Computed values

Crystal, Symmetry, Case, Theory, Remark, Result
a free-standing (100) film of 6 cation layers cut from polar orthorhombic (Pca21) Hf0.5Zr0.5O2, -, "polar axis c, Hf and Zr in alternate planes, 1×2 cell, bare, doped with 1 N for O and 1 F for O per 51 Å² cell, dopants in the middle layers", LDA on r²SCAN+rVV10 geometries, not checked against measurements; the doped film is only metastable; its sign can depend on which middle layer the dopants took, "change in the vacuum-level step ΔE_vac due to doping (high-E_vac minus low-E_vac surface, labeled before doping) -0.39 eV"
a-InZnO (In:Zn = 1:2), -, "O atom (bonded to 1 In and 3 Zn at 1.94 to 2.13 Å), pristine structure from quench run 3", LAK on r²SCAN geometries, such values missed their lab check; a learned potential made the glass, nuclear quadrupole coupling constant C_Q of ¹⁷O -1.22 MHz
the reaction O3* → O2* + O* on Ru(10-15) precovered with 8.9 O per nm², -, 1.35 nm² cell, optB88-vdW//rev-vdW-DF2, "the same calculation in rev-vdW-DF2 missed its lab check on clean surfaces' barriers; the layer rearranges into a higher form than its reference, and a lower one may exist; the search may have missed a lower arrangement of the layer; the barrier may be far too high, as the top wasn't joined to the reactant; any barrier to entering the layer is left out; no saddle, as the path falls straight to the products", "highest energy on the proposed pathway, relative to the vapor-phase reactant -2.41 eV"
amorphous 2:3:1 indium-gallium-zinc oxide, -, "O atom (bonded to 2 Ga and 2 Zn at 1.88 to 2.06 Å), pristine structure from quench run 5", r²SCAN with semicore states, such values missed their lab check; a learned potential made the glass, nuclear quadrupole coupling constant C_Q of ¹⁷O 1.36 MHz
gaseous Ag3(C8H10F3N2)3 (C8H10F3N2 has SMILES CC(C)(C)c1cc(C(F)(F)F)[n-]n1), -, "from the P21/c crystal, 4 f.u. per primitive cell, disorder replaced by an ordered model", rev-vdW-DF2, -, permanent electric dipole moment (μ) 0.15 D; Ag-N bond length (avg.) 2.064 Å
"bare tetragonal SrTiO3(001), SrO-ended", -, "ordered monolayer of the alcohol C10H5F17O (R-OH → RO* + H*, R = 1H,1H,2H,2H-perfluorodecyl, H* on a surface anion), 1.65 molecules per nm², 1 per cell", rev-vdW-DF2, this kind of calculation missed its lab check; such tilts were far too large, angle between the chain axis and the surface normal 72 degrees
rutile germanium dioxide, -, "Cd substitutional on Ge (Cd_Ge), net magnetization 2 μB (q = 0), 1 μB (q = -1)", HISS + one-dimensional multiphonon theory with HSE06 coupling, "other routes probably dominate; such values missed their lab check badly, and real capture can be far faster", "direct multiphonon hole capture cross-section at 300 K, charge state -1 8.8e-22 cm²"
"one Ti atom on free-standing pristine monolayer 1H-WSe2, at 2% biaxial tension", -, -, RPBE on r²SCAN+rVV10 geometries, "the same calculation in r2SCAN+rVV10 missed its lab check; at its deepest site the atom has taken the place of one W, which it pushed off", "binding energy at the most stable site, relative to the free atom (positive = bound) 2.21 eV"
gaseous S2F10, -, name: disulfur decafluoride, G0W0@ωB97X-D3(BJ)//ωB97X-D3(BJ), not checked against measurements, "binding energy of occupied level 14, counted from the highest, with levels of like energy grouped 39.5 eV"
"aqueous Si(OH)3-N(CH3)SiH3 + HF reaction (Si–N cleavage, SiCN cluster model)", -, "3 extra explicit H2O, [etchant] = 1 M, associative pathway", ωB97M-V/SMD//B3LYP-D4, this method missed its lab check; ωB97M-V's Si-N barriers are far below those from measured etch rates, gas-phase electronic contribution to the activation free energy at 25 °C -42.2 kJ mol⁻¹; continuum solvation contribution to the Gibbs energy of activation at 25 °C 8.4 kJ mol⁻¹; ΔZPE term of the free-energy barrier ΔG‡ at 25 °C 17.1 kJ mol⁻¹; thermal enthalpy term ΔH‡_therm of the Gibbs energy of activation at 25 °C -2.6 kJ mol⁻¹; entropic contribution (−TΔS‡) to the Gibbs free energy of activation at 25 °C 55.8 kJ mol⁻¹
additional H atom adsorbed on the Al-terminated (100) surface of RuAl carrying 13.6 preadsorbed H per nm², -, slab area 1.61 × 10⁻¹⁴ cm² per cell, r²SCAN+rVV10//rev-vdW-DF2, the same calculation in rev-vdW-DF2 missed its lab check on clean surfaces; the clean surface's cell may differ in width, adsorption energy relative to that on the clean surface (positive = destabilized) -0.08 eV
W, Im-3m, "step along [010] on the (100) surface, unreconstructed, one layer high, from the vicinal (701) surface with terraces 11.1 Å wide", r²SCAN+rVV10 on rescaled PBEsol geometries, this method missed its lab check; not converged with the slab's thickness or the k-mesh; the unreconstructed terrace may be unstable against steps, step energy per repeat unit along the edge -112 meV; step formation energy β per unit length -35.2 meV/Å
CH3CH(CH3)NH2* on Al-terminated NiAl(100), -, -, detailed balance with unit sticking on RPBE//rev-vdW-DF2, the same calculation in rev-vdW-DF2 missed its lab check on binding energies, log₁₀ of the desorption rate coefficient in s⁻¹ at 200 °C 9.1; log₁₀ of the desorption rate coefficient in s⁻¹ at 300 °C 10.4; log₁₀ of the desorption rate coefficient in s⁻¹ at 400 °C 11.3
a-InGaO (In:Ga = 2:1), -, "O atom (bonded to 2 In and 1 Ga at 1.89 to 2.18 Å), pristine structure from quench run 7", LAK on r²SCAN geometries, such values missed their lab check; a learned potential made the glass, nuclear quadrupole coupling constant C_Q of ¹⁷O 3.16 MHz
Pt on Si's site with added H near the interface of SiO2 on Si0.75Ge0.25(001) strained to Si, -, "located in Si0.75Ge0.25, interface 1 at a distance of 3.4 Å", r2SCAN, one site in one model; not checked against measurements, energy cost of removing the bound H as a free atom with EF at the conduction band edge of Si0.75Ge0.25 2.61 eV
amorphous 10:1:1 indium-gallium-zinc oxide, -, "O atom (bonded to 3 In and 1 Zn; 2.41 Å from the defect) at an O vacancy with one H 2.3 Å away (charge -1; as H on metal; the missing O was bonded to 3 In; the metals nearest to the vacant site are In at 1.5 Å, In at 1.9 Å, In at 2.3 Å, In at 3.1 Å and In at 3.5 Å)", HSE06 on r²SCAN geometries, "such values missed their lab check; a learned potential made the glass; it may ionize in a larger cell; metals trap two of the electrons, and in HSE06 such forms are almost never as stable as charge +1", nuclear quadrupole coupling constant C_Q of ¹⁷O -1.54 MHz
"V_Al near the Al0.25Ga0.75N/GaN(0001) interface, with the Al0.25Ga0.75N pseudomorphic", -, "1.6 Å into Al0.25Ga0.75N from interface 1, Ga-face (0001) GaN against Al0.25Ga0.75N, site bonded to 4 N", TASK, one site in one model; the defect moves or rebonds away from this site; the same calculation in HSE06 missed its lab check, defect effective U parameter centered on charge state +3 1.17 eV
amorphous SiO2 surface carrying 4.1 × 10¹⁴ OH/cm², -, "band of the bend of OH bonded to Si (the lower in wavenumber of 2 such; 2 modes per cell) at the reacting site before the step O-H* + O-HfBr3* → (O)2HfBr2* + HBr (earlier: HfBr4 binds at O-H and loses Br as HBr), computational cell 1.5 nm² in area", r²SCAN+rVV10, "one small patch, and a learned potential made the glass", assigned motion's contribution to the vibrational band 66 %
β-Si3N4(0001) slab capped with 6.0 NH2/nm² and 6.0 NH/nm², -, "etch step (*N)2(*NH)SiCl + H2O(g) → (*N)2(*NH)Si(OH) + HCl(g) (H2O replacing Cl), simulation box with 1.50 nm² in-plane area", HSE06-D3(BJ)//r²SCAN+rVV10 with a ωB97M-V cluster correction, not checked against measurements; a better way to the gas may need less, desorption energy of the gas-phase product 0.18 eV
pristine Re(0001), -, "ordered monolayer of the thiol C18H38S (R-SH → RS* + ½ H2, R = octadecyl), surface density 4.36 molecules per nm², 2 in each cell", rev-vdW-DF2, not checked against measurements, "ΔE_rxn per molecule (vs uncoated surface + gas, negative if favourable) -3.56 eV; energy change per unit area on reaction of the gas with the uncoated surface (negative if energy is released) -15.5 eV/nm²; work function of the surface without the monolayer 5.27 eV"
amorphous InGaZnO4 quenched at 270 K/ps, -, "O atom (neighbours Ga at 1.96 Å (which has 5 O), Zn at 2.09 Å (6 O), In at 2.19 Å (6 O), In at 2.23 Å (6 O)), defect-free, melt-quenched sample 7, broadened by 1 eV, energy scale aligned to the experimental peak of ZnO", r²SCAN with half a core hole, not checked against measurements; a learned potential made the glass, O K-edge σ_abs at peak 1 of 3 1.01 Mb; σ_abs at O K-edge peak 2 of 3 1.12 Mb; O K-edge XANES peak cross-section (peak 3 of 3) 0.99 Mb
sapphire (alumina), -, "H-Ca pair (H_i–Ca_Al), charge state 0", r2SCAN, -, Bader atomic charge at a single O site (distance to defect centre: 4.8 Å) -1.67 e; Bader atomic charge at a single O site (distance to defect centre: 5.3 Å) -1.67 e
InSb (space group F-43m) doped with 2.3×10²⁰ cm⁻³ Mg occupying 1.56% of the In sublattice, -, "neutral dopants in a periodic supercell, lattice constants fixed at the undoped r2SCAN+rVV10 values, without SOC", TASK on r²SCAN geometries, not checked against measurements, height of the valence-band maximum (VBM) above the Fermi energy 0.131 eV; E_CBM − EF 0.571 eV
"hydrogen interstitial defect in a-In-La-O, In/La = 5/1", -, "per-site values, averaged", DD-PBE0 + transition-state theory with r²SCAN prefactors, a learned potential made the glass; not checked against measurements, "log10(k/s⁻¹) for the lowest-barrier proton transfer between O atoms at 100 °C, q = +1 4.9; log10(k/s⁻¹) for the lowest-barrier proton transfer between O atoms at 250 °C, q = +1 7.2; log10(k/s⁻¹) for the lowest-barrier proton transfer between O atoms at 400 °C, q = +1 8.5"
CH3CHCH2(ads) → CH2CHCH2(ads) + H(ads) on Al/Cu-terminated θ-CuAl2(101), -, -, r²SCAN+rVV10//rev-vdW-DF2, the same calculation in rev-vdW-DF2 missed its lab check, forward activation barrier from the adsorbed reactant 0.60 eV; energy of the activated complex relative to the reactant in the gas phase 0.12 eV
P atom replacing Ni at the coincident-lattice interface between orthorhombic Pnma NiSi(010) and two graphene layers, -, "one solute atom per 1.13 nm², matched at 4:21 surface cells, rotated by 12.6°, graphene strained by 2.4% and 1%", r²SCAN+rVV10, "not checked against measurements; an idealized interface, with no sites tried inside the graphene", "E_seg,min (from a substitutional site in bulk NiSi, negative if bound) -3.27 eV"
missing oxygen atom near the interface of o-Hf0.5Zr0.5O2(100) on a-Al2O3, -, "1.3 Å into the amorphous Al2O3 from interface 1, at a site bonded to 3 Al, Fermi level at the VBM of orthorhombic Hf0.5Zr0.5O2, against O2 molecules", HSE06, one site in one model; not checked against measurements, "ΔEf, charge state +1 3.12 eV; ΔEf, charge state 0 6.45 eV"
ZrC, Fm-3m, "in tension along [110], other stresses relaxed", RPBE, -, true stress at 1% tensile strain 3.63 GPa; true stress at 2.5% tensile strain 8.84 GPa; true stress at 5% tensile strain 16.8 GPa; true stress at 7.5% tensile strain 23.7 GPa; true stress at 10% tensile strain 29.6 GPa; true stress at 12.5% tensile strain 34.6 GPa
silicon, Fd-3m, "Zr_i at the 30° Shockley partial, Burgers vector 1/6⟨112⟩, line along ⟨110⟩, glide plane (111), core structure: glide set, with its core atoms paired along the line, one defect per 15.4 Å of line", HSE06 on r²SCAN geometries, the same calculation in r2SCAN missed its lab check, "dislocation binding energy for a Fermi level 0.16 eV above the valence band maximum, positive if attractive 0.86 eV; dislocation binding energy for a Fermi level 1.11 eV above the valence band maximum, positive if attractive 0.92 eV"
"Ga-site-doped InGaZnO4 (R3m, Si/(Si + Ga) = 4 at.%, N_Si = 4.9×10²⁰ cm⁻³)", -, "crystal with separate Ga and Zn layers, neutral dopants in a periodic supercell, undoped r2SCAN lattice parameters, without SOC", LAK on r²SCAN geometries, the same calculation in HSE06 missed its lab check, "conductivity effective mass along c (pristine host, rigid-band model, same electron density) 0.361 m0; optical effective mass normal to c of the undoped host at the same electron density in the rigid-band approximation 0.358 m0"
"substrate-free ZrO2 film with a thickness of 3 cation layers, cut parallel to the (001) plane of the polar Pca21 crystal", -, "c as the polar axis, uptake of 2 H2O per surface plus transfer of 1 H⁺ from the positive to the negative surface, cell area 27 Å²", r²SCAN on r²SCAN+rVV10 geometries, not checked against measurements; the bare film is only metastable, ΔE_ads per cell for H2O on the clean film (negative for exothermic adsorption) -8.052 eV
HfSi2, Cmcm, "free-standing 0.82 nm diameter [001] nanowire, 12 atoms per repeat, as Hf4Si8", PBEsol on rescaled r²SCAN geometries, this method missed its lab check on elements' work functions, work function 4.08 eV